We ran LC-ωPBE-D3(BJ)/SMD//B3LYP-D4 on the aqueous reaction SiH(NH2)3 + H2O2 → Si(OH)(NH2)3 + H2O (undissociated molecules at 1 mol/L in pure water, no explicit solvent) (remark: checked against only a few measurements) and found that its change in Gibbs energy on reaction at 25 °C is -447.8 kJ mol⁻¹. We ran r2SCAN+rVV10 on Zn adatom on free-standing graphene with a divacancy having 4 edge C atoms substituted by O (remark: this method missed its lab check) and found that its E_ads at the most favorable site, referenced to the isolated atom, positive for binding is 0.15 eV, its saddle-point energy for passing through, measured from the free-atom limit is 2.38 eV, its most favorable site energy measured from bulk zinc is 1.53 eV, its energy change on moving one Zn atom from the bulk to the transition state for crossing the sheet is 4.06 eV, its ΔE_min (ref. adatom on pristine sheet) is -0.01 eV and its transition-state energy for passing through the sheet, relative to an adatom on the pristine sheet is 2.52 eV.